Computed values

We ran DFT-r2SCAN on SrFeN [P4/nmm] and found that its formation energy is -0.33 eV per atom.
We ran AM05 on Hf<sub>2</sub>P<sub>2</sub>Se [P-3m1] (remark: doubtful: it includes the strain energy of another functional's geometry) and found that its formation energy is -0.76 eV per atom.
We ran PET-MAD-S 1.6 (machine-learned potential) on Ta<sub>2</sub>CdC [P6<sub>3</sub>/mmc] and found that its formation energy is -0.39 eV per atom.
We ran PET-MAD-S 1.6+D3(BJ) (machine-learned potential) on HgZn<sub>4</sub>Se<sub>2</sub>Te<sub>3</sub> [R3m] and found that its formation energy is -0.56 eV per atom.
When CdNbPd2 [P4/mmm] is calculated with DFT-r2SCAN, the formation energy is -0.39 eV per atom.
We ran DFT-r2SCAN on CsRb<sub>2</sub>TcO<sub>4</sub> [I-4] (remark: doubtful: two programs disagree under PBEsol) and found that its formation energy is -1.68 eV per atom.
We ran DFT-r2SCAN on TaCo<sub>2</sub>Al [P4/mmm] and found that its formation energy is -0.30 eV per atom.
We ran DFT-r2SCAN on CsLuGaF<sub>7</sub> [Amm2] and found that its formation energy is -3.46 eV per atom.
When Ge<sub>5</sub>S<sub>2</sub>Se<sub>2</sub>Te [R3m] is calculated with LAK (remark: doubtful: it includes the strain energy of another functional's geometry), the formation energy is -0.06 eV per atom.
When AgHg<sub>2</sub>AlTe<sub>4</sub> [I-42m] is calculated with DFT-r2SCAN, the formation energy is -0.32 eV per atom.
We ran DFT-r2SCAN on ordered PtIn<sub>0.5</sub>Ga<sub>0.5</sub> [P4/mmm] and found that its formation energy is -0.50 eV per atom.
When OsInOCl4 [C2/m] is calculated with DFT (LDA) (remark: doubtful: it includes the strain energy of another functional's geometry), the formation energy is -1.02 eV per atom.
We ran optB88-vdW on CrC<sub>4</sub> [P4/mnc] (remark: doubtful: it includes the strain energy of another functional's geometry) and found that its formation energy is 0.83 eV per atom.
We ran MS2 on YScB<sub>4</sub> [Immm] (remark: doubtful: it includes the strain energy of another functional's geometry) and found that its formation energy is -0.70 eV per atom.
We ran DFT (LDA) on BaSrMg<sub>3</sub>O<sub>5</sub> [Imm2] (remark: doubtful: it includes the strain energy of another functional's geometry) and found that its formation energy is -2.92 eV per atom.
We ran DFT-r2SCAN on Mg<sub>3</sub>Hg<sub>3</sub>Se<sub>5</sub>Te [P3m1] and found that its formation energy is -0.81 eV per atom.